First-principles data

triclinic PdAu7Ag4 (space group P-1, #2), neutral Ag vacancy defect (next to 3 Ag and 9 Au), vs. pure elements, 24 atoms/cell | r2SCAN | E_form 0.74 eV
tetragonal Ba2Ag4Zn3Ga (space group P-4m2, #115), neutral Ag vacancy defect (site 1 of 3), vs. pure elements, 30 atoms/cell | vdW-DF2 (remark: doubtful: it includes the strain energy of another functional's geometry) | E_form 0.08 eV
ZrTi4VN6 (space group P1), neutral N vacancy (next to 5 Ti and 1 V), 36-atom cell, from the pure elements | HSE06 (remark: doubtful: it includes the strain energy of another functional's geometry) | E_form 2.55 eV
orthorhombic W4Mo3CrC8 (space group Amm2, #38), neutral Mo vacancy defect (site 3 of 3), vs. pure elements, 32 atoms/cell | optB86b-vdW (remark: doubtful: it includes the strain energy of another functional's geometry) | E_form 6.05 eV
hexagonal YRuGa (space group P-6m2, #187), neutral antisite Y on the Ga sublattice, vs. pure elements, 36 atoms/cell | MACE-MPA-0 (machine-learned potential) | E_form 1.01 eV
tetragonal Ba2Al (space group I4/mmm, #139), neutral Ba self-interstitial, 27-site supercell, μ_Al at the Al-rich limit | MS-PBEl (remark: doubtful: it includes the strain energy of another functional's geometry) | E_form 1.22 eV
In2Ga4PAs5 (space group Cm), neutral As vacancy (site 3 of 5), 36-atom cell, from the pure elements | PBEsol | E_form 3.32 eV
Pt2PdAl (space group Fmmm), neutral Pd-on-Pt antisite (12-fold site), 32-atom cell, from the pure elements | PBEsol | E_form 0.10 eV
monoclinic Y3ScIn4N8 (space group Cm, #8), neutral N vacancy defect (next to 4 In and 2 Y), vs. pure elements, 32 atoms/cell | MACE-MPA-0 (machine-learned potential) | E_form 1.37 eV
trigonal Y3PdNiCuAl3 (space group P3, #143), neutral antisite Ni on the Al sublattice, vs. pure elements, 27 atoms/cell | r2SCAN | E_form 1.10 eV
La2Te5 (space group Cmcm), neutral La interstitial, 28-atom cell, La-rich | rVV10 (remark: doubtful: the cell, or its vacuum, may be too small for this result) | E_form 1.83 eV
rhombohedral La8Ir3Te4Se (space group R-3m, #166), neutral antisite Se on the Ir sublattice, vs. pure elements, 32 atoms/cell | HSE06 (remark: doubtful: it includes the strain energy of another functional's geometry) | E_form -3.25 eV
monoclinic TiRu6Si5 (space group C2/m, #12), neutral Si vacancy defect (site 3 of 3), vs. pure elements, 36 atoms/cell | PBEsol (remark: doubtful) | E_form 1.43 eV
Ca3Ga4Al2 (space group C2/m), neutral Al-on-Ca antisite (12-fold site), 27-atom cell, from the pure elements | r2SCAN+SOC (remark: doubtful: it includes the strain energy of another functional's geometry) | E_form 2.70 eV
tetragonal NiAgCu2 (space group I4/mmm, #139), neutral H interstitial, vs. pure elements, 32 atoms/cell | LDA (remark: doubtful: it includes the strain energy of another functional's geometry) | E_form -0.26 eV
tetragonal Mn2CuGe (space group P4/mmm, #123), neutral Ge vacancy defect, vs. pure elements, 32 atoms/cell | r2SCAN+rVV10 | E_form 2.38 eV
rhombohedral Hf5NbN6 (space group R32, #155), neutral antisite Hf on the Nb sublattice, vs. pure elements, 48 atoms/cell | PBEsol | E_form -1.11 eV
tetragonal Y4SiSe3 (space group I4/mmm, #139), neutral Si vacancy defect, vs. pure elements, 32 atoms/cell | PET-OMat-S (machine-learned potential) | E_form 2.59 eV
hexagonal Hf5ZnSb3 (space group P6_3/mcm, #193), neutral Zn vacancy defect, vs. pure elements, 36 atoms/cell | r2SCAN | E_form 1.40 eV
cubic HfMoCr4 (space group F-43m, #216), neutral Mo vacancy defect, vs. pure elements, 24 atoms/cell | HSE06 (remark: doubtful: it includes the strain energy of another functional's geometry) | E_form 4.48 eV
monoclinic Mg2Pd5Au5 (space group C2/m, #12), neutral antisite Mg on the Pd sublattice (next to 6 Au, 2 Mg and 4 Pd), vs. pure elements, 36 atoms/cell | r2SCAN+rVV10 (remark: doubtful) | E_form -1.01 eV
rhombohedral Mn2Cr3AlS8 (space group R-3m, #166), neutral S vacancy defect (next to 1 Al, 2 Cr and 1 Mn), vs. pure elements, 28 atoms/cell | r2SCAN+rVV10 (remark: doubtful: it includes the strain energy of another functional's geometry) | E_form 4.13 eV
InNbO3, neutral Nb vacancy in a sheet, 30-atom cell, from the pure elements | HSE06 (remark: doubtful: it includes the strain energy of another functional's geometry) | E_form 7.54 eV
tetragonal Ti2IrCo2PtAl2 (space group P-4m2, #115), neutral Ir vacancy defect, vs. pure elements, 32 atoms/cell | MACE-MPA-0 (machine-learned potential) (remark: doubtful: it relaxed to a cell whose proportions differ from the given one's by over 8%) | E_form 2.50 eV